[HSE06] an O vacancy with added S near the interface of amorphous ZrO2 on amorphous Al2O3, 0.1 Å into the amorphous Al2O3 from interface 1 (remark: one site in one model; shallow levels aren't counted; the passivant doesn't stay bonded at the defect; includes a wider rearrangement of the stack; a more oxidized form may be more stable): stable defect charge at EF − EV = 0, with EV that of a-ZrO2 = 6 e, thermodynamically stable charge state for EF at the a-ZrO2 CBM = 0.00 e